monoclinic Ga2S3 (Cc), (010) surface, 6.4 Å film; GGA-PBEsol; calculated E_g (direct): 2.067 eV; vs lab value: bulk Ga2S3 (Cc): band gap 2.8 eV